Simulation summary

- cubic Fr2BiInI6 (space group Fm-3m): r2SCAN+rVV10 shifted to the HSE06 gap direct absorption at 589 nm 47 per μm, efficiency of an ideal solar cell 0.5 μm thick by direct absorption 11.2 %
- hexagonal Hf3Pd3Al2 (space group P6_3/mcm): DFT-r2SCAN states at the Fermi level per eV per atom of its element (Hf 5d) 0.70, states at the Fermi level per eV per atom of its element (Pd 4d) 0.17, states at the Fermi level per eV per atom of its element (Al 3p) 0.39
- orthorhombic Ba3GeO (space group Pnma): r2SCAN+rVV10 shifted to the HSE06 gap computed onset above band gap 0.06 eV, onset of direct absorption at 10 per μm 1.18 eV, direct absorption at 589 nm 49 per μm, efficiency of an ideal solar cell 0.5 μm thick by direct absorption 17.9 %
- triclinic C24H20CdN10O6 (space group P-1): r2SCAN + SOC valence spin splitting 0.00 meV, valence spin splitting coefficient α 0.00 eV Å, conduction spin splitting 0.00 meV, conduction spin splitting coefficient α 0.00 eV Å
- monoclinic K3Mg2AsO6 (space group C2/m): DFT-r2SCAN mean electron effective mass 0.47 m_e
- La2MnNiSi4 (space group Amm2): DFT-r2SCAN largest spin moment within a sphere 3.37 μB
- orthorhombic Nd3TaO7 (space group Cmcm): DFT-r2SCAN electrons per atom (filled shells, Nd 5d) 1.2, band centre from the valence band top (filled shells, Nd 5d) -2.39 eV, electrons per atom (filled shells, Ta 5d) 2.3, band centre from the valence band top (filled shells, Ta 5d) -3.74 eV, electrons per atom (filled shells, O 2p) 4.9, band centre from the valence band top (filled shells, O 2p) -1.97 eV
- ScPt9Sn2 (space group P4/mmm): DFT-r2SCAN unscreened plasma energy of free electrons 2.67 eV, least unscreened plasma energy over polarisations 2.56 eV, lowest plasmon 22.76 eV, sunlight absorbed by an opaque piece 41 %, daylight through a 10 nm film 10 %, width of hyperbolic range 0.00 eV
- monoclinic Ag2SiS3 (space group P2_1/c): DFT-r2SCAN mean Bader basin volume (Ag) 20.4 Å³, mean Bader basin volume (Si) 6.0 Å³, mean Bader basin volume (S) 27.4 Å³
- tetragonal cadmium indium selenide (space group I-42m): r2SCAN+rVV10 shifted to the HSE06 gap computed onset above band gap 0.05 eV, onset of direct absorption at 10 per μm 2.96 eV, direct absorption at 589 nm 4.2 per μm, efficiency of an ideal solar cell 0.5 μm thick by direct absorption 27.2 %
- monoclinic Ba2Ru2P2N (space group C2/m): DFT-r2SCAN interband ε2 (3 eV) 9.3, interband ε2 (5 eV) 6.4
- monoclinic Na3ZrF7 (space group Cm): DFT-r2SCAN volume 13.7 Å³/atom
- tetragonal WCo2Ni (space group I4/mmm): DFT-r2SCAN net magnetic moment 0.00 μB/atom
- orthorhombic Hg2CdS3 (space group Cmc2_1): r2SCAN+rVV10 electrons per atom (filled shells, Hg 5d) 10, band centre from the valence band top (filled shells, Hg 5d) -6.34 eV, electrons per atom (filled shells, Cd 4d) 10, band centre from the valence band top (filled shells, Cd 4d) -7.95 eV, electrons per atom (filled shells, S 3p) 5.1, band centre from the valence band top (filled shells, S 3p) -2.51 eV
- triclinic C4H8Cl3MoO2 (space group P-1): r2SCAN+rVV10 electrons per atom (filled shells, O 2p) 4.4, band centre from the valence band top (filled shells, O 2p) -4.97 eV, electrons per atom (filled shells, Cl 3p) 5.4, band centre from the valence band top (filled shells, Cl 3p) -2.82 eV
- orthorhombic HfTa2B4 (space group Immm): DFT-r2SCAN states at the Fermi level per eV per atom of its element (Hf 5d) 0.12, states at the Fermi level per eV per atom of its element (Ta 5d) 0.29, states at the Fermi level per eV per atom of its element (B 2p) 0.047
- tetragonal MnPd5Sb (space group P4/mmm): DFT-r2SCAN site moments (Mn) 4.25 μB
- 8-manganese tetraphosphide: DFT-r2SCAN elastic constant (C11) 309 GPa, elastic constant (C12) 87.2 GPa, elastic constant (C13) 43.5 GPa, elastic constant (C22) 341 GPa, elastic constant (C23) 33.9 GPa, elastic constant (C33) 316 GPa
- tetragonal LiMn4N4 (space group I4/m): DFT-r2SCAN nearest neighbours (Mn–N) 1.91 Å, nearest neighbours (Li–N) 2.54 Å
- tetragonal NiPt2Au (space group P4mm): DFT-r2SCAN mean interband ε2 from 800 to 2500 nm 55
- cubic Sc4Ru7As6 (space group Im-3m): DFT-r2SCAN states at the Fermi level 0.57 per eV per atom
- monoclinic MnGa2Br4Cl4 (space group C2/m): r2SCAN+U+rVV10 shifted to the HSE06 gap refractive index at 589 nm (at 46° from c) 1.83, refractive index at 589 nm (along b) 1.86, refractive index at 589 nm (at 40° from a) 1.89
- orthorhombic AgCoF4 (space group Cmmm): r2SCAN+U shifted to the HSE06 gap refractive index at long wavelengths 1.93, electronic permittivity 3.74, refractive index at 589 nm 2.47, birefringence at long wavelengths 0.647, birefringence at 589 nm 1.596, onset of direct absorption at 1 per μm 2.23 eV
- cubic LiBa2PtO6 (space group Fm-3m): DFT-r2SCAN mean electron effective mass 0.96 m_e
- monoclinic K2Cu3PdF12 (space group C2): DFT-r2SCAN volume 15.3 Å³/atom
- Zr2Nb4Au3C3 (space group C2/c): DFT-r2SCAN states at the Fermi level 0.57 per eV per atom
- tetragonal SrMn2AsP (space group I4mm): DFT-r2SCAN field gradient Vzz (Sr) -0.93 ×10²¹ V/m², field gradient's asymmetry (Sr) 0.00, quadrupole coupling size (Sr) 6.88 MHz, highest NQR line (Sr) 1.15 MHz, field gradient Vzz (Mn) 2.74 ×10²¹ V/m², field gradient's asymmetry (Mn) 0.58
- Li4ScF7 (space group F-43m): DFT-r2SCAN mean Bader charge (Li) 0.91 e, mean Bader charge (Sc) 2.27 e, mean Bader charge (F) -0.84 e
- monoclinic C7H4N4S (space group P2_1/c): r2SCAN+rVV10 volume 11.3 Å³/atom
- orthorhombic Sc5Sn (space group Cmmm): DFT-r2SCAN unscreened plasma energy of free electrons 2.15 eV, least unscreened plasma energy over polarisations 1.91 eV, lowest plasmon 13.53 eV, plasmonic quality −ε1/ε2 at 633 nm 0.10, sunlight absorbed by an opaque piece 46 %, daylight through a 10 nm film 34 %
- triclinic C10H20Cl2CuN4O10 (space group P-1): r2SCAN+rVV10 electron mass (at 9° from [1−10]) 15 m_e, electron mass (at 13° from [110]) 18 m_e
- orthorhombic La3Ir4Zn4 (space group Immm): DFT-r2SCAN interband ε2 (0.5 eV) 52, interband ε2 (0.75 eV) 47, interband ε2 (1 eV) 38, interband ε2 (1.25 eV) 37, interband ε2 (1.5 eV) 36, interband ε2 (2 eV) 29